DFT results

Q: What does optB88-vdW//r²SCAN+rVV10 give for the reaction C11H19O2* + H2 → Hthd + H* at a full inhibitor layer of 2,2,6,6-tetramethyl-3,5-heptanedione (enol) (bound by Hthd → C11H19O2* + ½ H2; 1.9 per nm²) on bare Ru(0001) (1.57 nm² cell) (remark: r2SCAN+rVV10 missed its lab check on layers' densities and losses)?
A: The adsorbed-product state energy with respect to the isolated reactants is -0.55 eV, the overall reaction energy, separated reactants to separated products is 0.84 eV, the ΔE_r for non-interacting reactants going to non-interacting products, with the surface annealed is 0.65 eV and the ΔE_des (gaseous product) is 1.39 eV.